Computed values

Formula  Symmetry  Method  Remark  Result
UScPo3  Cmcm  r²SCAN+rVV10  -  principal EFG component V$_{zz}$ at the Sc site -1.00 ×10²¹ V/m²; η of the EFG at Sc 0.08; magnitude of C$_Q$(Sc) 5.32 MHz; highest Sc NQR frequency 1.14 MHz
rhombohedral MgAg$_6$Ga$_8$  #148  r2SCAN  -  CIELAB lightness L* 90; CIELAB a* -1; CIE b* -1; CIE 1976 a,b chroma 1
cubic Au$_7$Ge  #225  r2SCAN  -  G-modulus 16.2 GPa; Young's modulus 46.7 GPa; negative ratio of transverse to axial strain 0.44; ρ$_{calc}$ 17.1 g/cm3; bulk modulus under hydrostatic loading 139 GPa; A^U 0.38
monoclinic MnFeTe$_4$  #10  r²SCAN+rVV10  -  bulk resistivity times mean free path along the axis where the product is largest 20.0 ×10⁻¹⁶ Ω m²; spin polarization P of the electric current 66 %
hexagonal HfRhPt  #194  r2SCAN  metallic, and in good metals electrons carry most of the heat  κ$_e$ (Wiedemann–Franz, 300 K) 16 W m-1 K-1; ratio of bulk modulus to shear modulus 5.08; longitudinal sound velocity v$_L$ 4.15 km s⁻¹; S-wave velocity V$_S$ 1.64 km s⁻¹; mean sound velocity v$_m$ 1.86 km s⁻¹; Debye temperature θ$_D$ 218 K; κ$_{min}$ 0.64 W m-1 K-1
hexagonal PaHI$_2$  #194  r²SCAN+rVV10  -  size of the spin moment per protactinium atom with spin-orbit interaction included 1.10 Bohr magnetons
cubic ThOs$_4$As$_{12}$  #204  r2SCAN  -  bandgap (r2SCAN, SOC not included) 0.58 eV
tetragonal KIr$_4$O$_8$  #87  r2SCAN  -  reflectivity at 450 nm 15 %; reflectivity at 550 nm 14 %; reflectivity at 633 nm 25 %; reflectivity at 650 nm 28 %
rhombohedral Rb$_2$KAmCl$_6$  #166  r²SCAN+rVV10  -  average net Bader charge per Rb atom 0.90 e; average net Bader charge per K atom 0.85 e; average net Bader charge per Am atom 2.00 e; average net Bader charge per Cl atom -0.78 e
monoclinic FeCrV$_4$O$_{12}$  #5  r²SCAN+U  -  principal EFG component V$_{zz}$ at the Fe site -5.97 ×10²¹ V/m²; η of the EFG at Fe 0.75; principal EFG component V$_{zz}$ at the Cr site 2.38 ×10²¹ V/m²; η of the EFG at Cr 0.01; magnitude of C$_Q$(Cr) 8.64 MHz; highest Cr NQR frequency 4.32 MHz
cubic YPd$_4$Au  #216  r2SCAN  -  N(E$_F$) including spin-orbit coupling 0.51 per eV per atom
tetragonal LaRuIrP$_2$  #129  r2SCAN  -  imaginary part of the interband dielectric function at 3 eV 15; imaginary part of the interband dielectric function at 5 eV 9.5
monoclinic Ni$_4$RuPt$_3$  #12  r2SCAN  -  elastic constant C$_{46}$ 15.1 GPa
K3Tl3PbO8  R-3m  r²SCAN shifted to the HSE06 gap  -  RI (long-wavelength limit) 2.05; optical permittivity ε$_{opt}$ 4.20; index of refraction n for 589 nm light 2.16; Δn(λ → ∞) 0.147; 589 nm birefringence 0.172; photon energy hν at the 1 per micron onset of direct absorption 2.85 eV
tetragonal Ca$_2$CrNbO$_6$  #87  HSE06  -  calculated direct gap E$_g$^dir 3.95 eV
Tl4USe4  C2/m, No. 12  HSE06  -  calculated E$_g$ 1.71 eV
K2CeCl8  C2/m  r²SCAN+rVV10  -  average net Bader charge per K atom 0.88 e; average net Bader charge per Ce atom 2.22 e; average net Bader charge per Cl atom -0.50 e
KTl2BiBr6  R3  r²SCAN+rVV10  -  average electron effective mass 1.60 m_0
monoclinic K$_3$NbO(PO$_4$)$_2$  #14  r²SCAN shifted to the HSE06 gap  -  photon energy hν at the 1 per micron onset of direct absorption 4.87 eV; calculated E$_{onset}$ − E$_g$ 0.18 eV; photon energy hν at the 10 per micron onset of direct absorption 5.43 eV; absorption coefficient at 589 nm from direct transitions 0.00 per μm; maximum theoretical PV efficiency for a 0.5-micrometer-thick absorber (direct absorption only) 0.0 %
tetragonal HoAu$_4$  #87  r2SCAN  metallic, and in good metals electrons carry most of the heat  ratio of bulk modulus to shear modulus 4.10; longitudinal sound velocity v$_L$ 3.20 km s⁻¹; S-wave velocity V$_S$ 1.37 km s⁻¹; mean sound velocity v$_m$ 1.55 km s⁻¹; Debye temperature θ$_D$ 174 K; κ$_{min}$ 0.47 W m-1 K-1
orthorhombic Ac$_3$GaSi$_3$  #44  HSE06  -  calculated E$_g$ 0.00 eV
Sc2SbSe  Pnma  r2SCAN  -  density of electronic states at ε$_F$ 0.43 per eV per atom
Ba2Pd4GeBi3  P-4m2  r²SCAN+rVV10  -  ρ$_{calc}$ 9.39 g/cm3
Pd2Ga2Al  P-3m1  r2SCAN  -  average volume per atom 16.0 Å³/atom
monoclinic Ta$_2$Nb$_5$Mo$_4$  #12  r2SCAN  metallic, and in good metals electrons carry most of the heat  ratio of bulk modulus to shear modulus 3.60; longitudinal sound velocity v$_L$ 5.21 km s⁻¹; S-wave velocity V$_S$ 2.34 km s⁻¹; mean sound velocity v$_m$ 2.64 km s⁻¹; Debye temperature θ$_D$ 306 K; κ$_{min}$ 0.83 W m-1 K-1
KFeInH6  P312  r2SCAN  -  ΔE$_{hull}$ 30 meV per atom; cohesive energy (E$_{coh}$) 2.51 eV per atom; ρ$_{calc}$ 3.38 g/cm3
orthorhombic Sc$_6$RuPd$_5$  #65  r2SCAN  -  volume-normalized absorption cross section of a small nanosphere in water (400–700 nm) 26 μm²/μm³; volume-normalized absorption cross section of a small nanosphere in water (700–1350 nm) 7.7 μm²/μm³
triclinic RbZn$_2$(SeO$_3$)$_2$(OH)  #2  r2SCAN  -  average net Bader charge per Rb atom 0.90 e; average net Bader charge per Zn atom 1.36 e; average net Bader charge per H atom 0.60 e; average net Bader charge per Se atom 2.05 e; average net Bader charge per O atom -1.19 e
tetragonal La$_2$IrPdZn  #129  r2SCAN  -  Re ε$_r$ at 633 nm wavelength -3.9; imaginary part of the dielectric function at 633 nm 23
monoclinic C$_5$H$_{11}$NNiO$_7$S  #4  r²SCAN+rVV10  -  ratio of bulk modulus to shear modulus 2.95; longitudinal sound velocity v$_L$ 4.32 km s⁻¹; S-wave velocity V$_S$ 2.09 km s⁻¹; mean sound velocity v$_m$ 2.35 km s⁻¹; Debye temperature θ$_D$ 337 K; κ$_{min}$ 1.1 W m-1 K-1
tetragonal MgZrBi  #129  r2SCAN  -  G-modulus 37.4 GPa; Young's modulus 94.6 GPa; negative ratio of transverse to axial strain 0.26; ρ$_{calc}$ 7.35 g/cm3; bulk modulus under hydrostatic loading 66.4 GPa; A^U 0.34
orthorhombic La$_3$Ag$_5$Zn$_6$  #71  r2SCAN  -  nearest-neighbour bond length d(Ag–Zn) 2.64 Å; nearest-neighbour bond length d(La–Zn) 3.16 Å